DFT results

According to r2SCAN+rVV10, InBAsSb [R3m] has a density of states N(E) averaged over approximately E_F ± 0.2 eV of 0.324 states/eV per atom and a Fermi velocity averaged over the Fermi surface of 9.283 10⁵ m/s.

At the LDA level, B2 ruthenium aluminide (uniaxial strain ε = -4.5% along [001]) shows a density of states N(E) averaged over approximately E_F ± 0.2 eV of 0.726 states/eV per atom, a Fermi velocity averaged over the Fermi surface of 5.909 10⁵ m/s, a strain energy E_s of 22.45 meV/atom and a σ (uniaxial, tension positive) of -12.98 GPa.

According to r²SCAN, Ba2Mn3As2O2 [I4/mmm] (on the lattice of Ba2Zn3As2O2) (remark: doubtful) has a density of states N(E) averaged over approximately E_F ± 0.2 eV of 0.490 states/eV per atom.

According to r²SCAN, PtAgCuAl [Pmmm] has a density of states N(E) averaged over approximately E_F ± 0.2 eV of 0.351 states/eV per atom and a Fermi velocity averaged over the Fermi surface of 7.565 10⁵ m/s.

At the GGA-PBEsol level, BeVN2 [P63/mmc] shows a density of states N(E) averaged over approximately E_F ± 0.2 eV of 0.442 states/eV per atom, a spin polarization near E_F of -21.46 % and a highest spin moment of any atom of 0.381 μB.

According to r²SCAN, BaCd2S3 [Cmmm] (at 2 GPa) has a density of states N(E) averaged over approximately E_F ± 0.2 eV of 0.044 states/eV per atom.

According to GGA-PBEsol, HgPbO3 [R32] (remark: doubtful) has a density of states N(E) averaged over approximately E_F ± 0.2 eV of 0.167 states/eV per atom.

According to GGA-PBEsol, CoRu3Ge2Si2 [Pm] has a density of states N(E) averaged over approximately E_F ± 0.2 eV of 0.670 states/eV per atom, a spin polarization near E_F of -5.53 % and a highest spin moment of any atom of 0.494 μB.